Calculated properties

Within TASK, near-interface Sn_Ga in an a-HfO2/a-InGa3Zn2O8 stack (within a-InGa3Zn2O8, 6.3 Å beyond interface 1, first shell of 5 O) (remark: one site in one model; shallow levels aren't counted) is found to have a stable charge state q for any EF in the a-InGa3Zn2O8 gap of 1 e.